Calculated properties

NiAl(110) / TaN(0001) (WC type, Ta-terminated) coincidence interface containing interstitial B, 1 solute per 1.51 nm², 13:20 surface unit cell match, twist angle 16.1°, TaN strain 1.5% and -0.6% by RPBE (remark: the same calculation in r2SCAN missed its lab check; an idealized interface, with no sites tried inside the TaN; the conductor would break within itself first) → Rice-Wang change in the work of separation per solute atom (negative if embrittling) (solute on the NiAl fracture surface) 1.06 eV
Kr + Tl system (two neutral atoms in free space), lowest-energy state found, zero impact parameter, as a function of c.m. collision energy by scalar-relativistic PBE0 (remark: not checked against measurements; lacks spin-orbit coupling, which matters here) → distance of closest approach (at 1 eV) 2.549 Å, distance of closest approach (at 3 eV) 2.232 Å, distance of closest approach (at 10 eV) 1.873 Å, distance of closest approach (at 30 eV) 1.555 Å, distance of closest approach (at 100 eV) 1.230 Å